crystal; space group; system; method; remark; result
reaction AlH(CH3)2* → AlH(CH3)* + CH3* on Al/Ni-terminated NiAl(110) precovered with 8.5 CO per nm²; -; 0.94 nm² cell; harmonic transition-state theory on r²SCAN+rVV10//rev-vdW-DF2; "the same calculation in rev-vdW-DF2 missed its lab check on clean surfaces' barriers; the layer rearranges into a higher form than its reference, and a lower one may exist"; log10 of the backward rate constant in s⁻¹ (300 °C, per site at unit coverages) 11.0
D019 Al3Y(0001) with one adsorbed F atom per cell; -; 137 Å² surface cell; DFT (r2SCAN); "not checked against measurements; includes a change of the whole surface's reconstruction"; "fraction of reflected electrons that keep their in-plane wavevector 0.46; fraction of electrons reflected into another band 0.41"
surface reaction Rh(CH2CHCH)(CO)2_ads → Rh(CO)2_ads + CH2CHCH_ads over Rh(211); -; -; RPBE//rev-vdW-DF2; -; activation barrier from the adsorbed reactant 0.37 eV
alpha-alumina; R-3c, no. 167; barium substituting for aluminum; hybrid DFT (HSE06); "a lower state may be missing; the host's gap may be too narrow; not checked against measurements"; "transition level above valence band (+2/+1) 0.83 eV; transition level below conduction band (+2/+1) 7.28 eV; transition level above valence band (+1/0) 1.27 eV; transition level below conduction band (+1/0) 6.84 eV; transition level above valence band (0/-1) 1.73 eV; transition level below conduction band (0/-1) 6.38 eV"
GaAs; F-43m; Ga on As's site at the As core of the 30° Shockley partial, Burgers vector 1/6⟨112⟩, line along ⟨110⟩, glide plane (111), core structure: glide set, with its core atoms paired along the line, one defect per 16.0 Å of line; DFT (r2SCAN); "this method missed its lab check in Si; includes the potential of a charged line, which depends on the cell"; "binding energy to the dislocation (positive if they attract, charge -1) 1.21 eV; binding energy to the dislocation (positive if they attract, charge -2) 1.21 eV"
low quartz (silica); -; defect pair of a hydrogen interstitial and phosphorus substituting for silicon, in its lowest form at each charge; DD-r²SCAN; not checked against measurements; "relaxation volume (charge 0) 3.9 Å³; slope of the formation energy with tensile biaxial strain in the (001) plane (charge 0) -8 meV/%; slope of the formation energy with tensile strain under uniaxial stress along [100] (charge 0, minimum over orientations) -31 meV/%; slope of the formation energy with tensile strain under uniaxial stress along [100] (charge 0, maximum over orientations) 27 meV/%"
non-crystalline In–Ga–Zn oxide with [In]:[Ga]:[Zn] = 4:2:3; -; In atom (bonded to 6 O at 2.09 to 2.25 Å) (the higher in coupling of 2 such), defect-free, quenched sample 2; LAK on r²SCAN geometries; "such values missed their lab check, which had only other elements; a learned potential made the glass; the sign means little, as η is near 1"; quadrupole coupling C_Q of ¹¹⁵In 198 MHz
two-atom system of uncharged Br and Cs in free space; -; lowest electronic state found, relative to the separate atoms; scalar-relativistic LDA; not checked against measurements; "interaction energy (2.2 Å apart) -0.455 eV; interaction energy (2.4 Å apart) -2.753 eV; interaction energy (2.6 Å apart) -3.884 eV"
Hf0.5Zr0.5O2, tetragonal, S.G. P42/nmc, 6.25% of cation sites occupied by C; -; stress-free, one quasi-random Hf15Zr15C2O64 cell; HSE06 on r²SCAN+rVV10 geometries; "not checked against measurements; the tetragonal cell is distorted, and is tetragonal only on average"; computed band gap (counting any defect levels) 5.63 eV
the reaction Si(CH3)3(OH)* → Si(CH3)2(OH)* + CH3* on Ru(0001); -; -; harmonic transition-state theory on optB88-vdW//rev-vdW-DF2; the same calculation in rev-vdW-DF2 missed its lab check on barriers; "log10 of the forward rate constant in s⁻¹ (200 °C) 2.0; log10 of the forward rate constant in s⁻¹ (300 °C) 3.6; log10 of the forward rate constant in s⁻¹ (400 °C) 4.8; log10 of the backward rate constant in s⁻¹ (300 °C, per site at unit coverages) -0.3; log10 of the reaction probability per collision from the gas (300 °C) -4.7"
4H-silicon carbide; P6_3mc, no. 186; iron substituting for carbon, 4H polytype, quasi-cubic (k) C site, neutral, Fe relaxed off the site, like an interstitial beside a vacancy, averaged over directions; r²SCAN + T-matrix and Boltzmann transport; this method missed its lab check; "threshold defect concentration (lowering the lattice thermal conductivity at 300 K by 10%) 1.8e+18 cm⁻³; threshold defect concentration (lowering the lattice thermal conductivity at 300 K by 50%) 3.6e+19 cm⁻³"
MgSiO3 glass; -; reaction Si-O + HF → Si-F + H-O of one molecule with one Si-O bond, at one 1.59 Å bond picked for a low transition state, with the attacked Si bonded to 4 O, and the leaving O to 1 Si and 2 Mg at angles of 90° and 135° to the bond; r²SCAN+rVV10; "barely checked against measurements; a learned potential made the glass; other bonds change too; probably about 0.2 eV too low, to judge by coupled cluster on molecules; the search is unsure in glasses with a metal; the highest of 2 saddles; includes the molecule's move from another atom, where it may react more easily; the attacked bond doesn't fully break"; activation barrier (from the molecule's lowest state beside the bond) 0.79 eV